Computed values

compound; system; method; remark; polarization switching barrier [meV per formula unit]
polar orthorhombic (Pca21) ZrO2 with Fe on 18.8% of the cation sites and compensating vacancies on 4.69% of the O sites; stress-free, one quasi-random Zr26Fe6O61 cell, uniform polarization reversal through the tetragonal structure; DFT-r2SCAN; "not checked against measurements; includes an atom's hop to another site; probably an upper bound; an electronic state is unsure"; 15.9